DFT results

When a Hf atom (in C6H17HfN2O; bonded to O and 2 N, and to 3 O of the surface) of the adsorbed product of the step O-Hf(NEtMe)3* + H2O → O-Hf(NEtMe)2(OH)* + HNEtMe (earlier: Hf(NEtMe)4 binds at O-H and loses NEtMe as HNEtMe) on amorphous HfO2 with a surface OH density of 6.7 nm⁻² (adsorption density 0.84 nm⁻²) is calculated with r2SCAN+rVV10 (remark: one small patch, and a learned potential made the glass; the product may have lower forms), the interatomic distance between bonded Hf and O atoms is 1.95 Å, the length of the shortest hafnium–nitrogen bond is 2.04 Å, the longest Hf–N bond length is 2.12 Å, the smallest r(Hf–O) to a substrate atom is 2.12 Å, the largest Hf(adsorbate)–O(surface) bond distance is 2.39 Å and the z − z(top heavy atom of the adsorbate-free surface) is -0.5 Å.